| crystal | symmetry | functional | density [g/cm³] | cohesive energy [eV/atom] |
|---|---|---|---|---|
| Zn3Ba2Se5 | Cmc21 | r²SCAN | 4.92 | 3.48 |